Computed values

Calculations on the zirconium–lithium complex (Zr(Hf)–Li(i)) in monoclinic hafnium dioxide [P2_1/c] (charge +1, atom: Li with 5 O at 1.81 to 2.17 Å and 3 Hf at 2.43 to 2.84 Å, part of the defect) with r²SCAN ΔSCF (remark: such values missed their lab check, which had only other elements) yield a Li 1s core-level shift with respect to Li_Hf in the -3 charge state of 1.23 eV, an initial-state contribution to the Li 1s core-level shift relative to substitutional Li on the Hf site in charge state -3 of 1.95 eV and a final-state contribution to the Li 1s core-level shift relative to Li on the Hf site in charge state -3 of -0.72 eV.
With r²SCAN ΔSCF, we obtain for Zn on Ga's site next to interstitial Li in wurtzite GaN [P63mc] (charge 0, atom: Li with 5 N at 1.93 to 2.50 Å, 1 Zn at 2.24 Å and 5 Ga at 2.32 to 2.50 Å, part of the defect) (remark: such values missed their lab check, which had only other elements) a Li 1s core-level shift with respect to Li_Ga in the -2 charge state of 3.42 eV, an initial-state contribution to the Li 1s core-level shift relative to substitutional Li on the Ga site in charge state -2 of 3.85 eV and a final-state contribution to the Li 1s core-level shift relative to Li on the Ga site in charge state -2 of -0.43 eV.